Calculated properties

At the HSE06 (partly with r2SCAN force constants) + T-matrix and Boltzmann transport level, Ag on Al's site in alpha-Al2O3 (R-3c) (charge -2, Ag relaxed off the site, no free-carrier scattering, 1e20 defects/cm³) (remark: the same calculation in r2SCAN missed its lab check on dopants that give free carriers; the defect's scattering is probably a little low) shows a mean phonon relaxation rate due to defect scattering at 2 THz of 4.6 ns⁻¹, a mean phonon relaxation rate due to defect scattering at 3 THz of 74 ns⁻¹, a mean phonon relaxation rate due to defect scattering at 4 THz of 360 ns⁻¹, a mean phonon relaxation rate due to defect scattering at 6 THz of 110 ns⁻¹, a mean phonon relaxation rate due to defect scattering at 8 THz of 170 ns⁻¹ and a mean phonon relaxation rate due to defect scattering at 12 THz of 220 ns⁻¹.

At the HISS level, the point defect Br_O in monoclinic HfO2 (on the O site with 3 Hf neighbours at a mean 2.08 Å, net spin 0 μB at charge +1 and 1 μB at charge 0) (remark: such values missed their lab check) shows a vertical optical ionization energy, electron to the conduction band, initial charge state 0 of 1.67 eV.

At the ωB97M(2) with measured sublimation enthalpies and rev-vdW-DF2's formation energy of the solid level, the reaction 1/2 Co2(CO)8(g) + Si2H6(g) → CoSi2(s) + 4 CO(g) + 3 H2(g) (remark: the same calculation in ωB97M-V missed its lab check) shows a reaction enthalpy at 298 K of 2.24 eV.

According to DFT-r2SCAN, Mo (Im-3m) (in biaxial tension in (100), equal strains in the plane, free along its normal) has a lowest vibrational frequency of a small supercell biaxially strained by 8% (rigid translations removed, imaginary shown as negative) of 2.49 THz.

According to r2SCAN-D4//ωB97X-D3(BJ), gaseous WO(OH) (name: hydroxooxotungsten) (remark: the doublet is spin-contaminated, so the true gap may differ much) has an electronic energy difference E(doublet) − E(quartet) of 0.28 eV.

According to transition-state theory on HSE06-D3(BJ)//r2SCAN+rVV10, the reaction Si3H8(g) + H* → Si2H5* + SiH4(g) (exchange with a surface group; the molecule's Si atom gives one of its own H atoms to the leaving group, and takes the surface's) at a surface Si atom on H-covered Si(001)-2×1 (2.36 nm² cell) (remark: not checked against measurements) has a log₁₀ of the rate of crossing the barrier from the gas, per free site, in s⁻¹, at p = 1 Torr and T = 400 °C of -6.4, a log₁₀ of the rate of crossing the barrier from the gas, per free site, in s⁻¹, at p = 1 Torr and T = 600 °C of -4.6, a log₁₀ of the rate of crossing the barrier from the gas, per free site, in s⁻¹, at p = 1 Torr and T = 800 °C of -3.4, a log₁₀ of the rate of crossing the barrier from the gas, per free site, in s⁻¹, at p = 1 Torr and T = 1000 °C of -2.6, a common logarithm of the rate constant in s⁻¹ for the adsorbed reactant to cross the barrier at 400 °C of 1.0 and a common logarithm of the rate constant in s⁻¹ for the adsorbed reactant to cross the barrier at 600 °C of 3.7.

According to transition-state theory on PBEsol, a Ru adatom on Pd(111) (remark: the same calculation in r2SCAN+rVV10 missed its lab check on barriers; only a scale, as the barrier is under 3 kT) has an adatom hop rate per path along the easy diffusion direction at 250 °C of 2.8e+11 s⁻¹ and an adatom hop rate per path along the easy diffusion direction at 400 °C of 4.5e+11 s⁻¹.

At the r2SCAN+rVV10 level, Hf0.5Zr0.5O2 in the monoclinic P21/c structure, cation sublattice 12.5% occupied by P and 3.12% vacant to compensate the dopant charge (stress-free, one quasi-random Zr14Hf13P4O64 cell) shows an effective coordination of P atoms of 4.6, an average bond length lav of P of 1.623 Å, an effective coordination of Hf atoms of 6.5, an average bond length lav of Hf of 2.118 Å, an effective coordination of Zr atoms of 6.2 and an average bond length lav of Zr of 2.114 Å.